DFT results

Task: estimate the one-shot HSE06 on r2SCAN+rVV10 orbitals and geometries result for a free-standing (001) slab of polar orthorhombic (Pca21) ZrO₂ with 6 cation layers (P along c, 1×2 supercell, 2 × (OH⁻ on the P+ face, H⁺ on the P− face), 1 La_Zr and 1 F_O per 53 Å² cell, dopants in the central layers) (remark: not checked against measurements; includes a rearrangement of a face).
Answer: energy of solution of La from hexagonal La₂O₃ and HF, releasing monoclinic ZrO₂ and H₂O -0.937 eV per La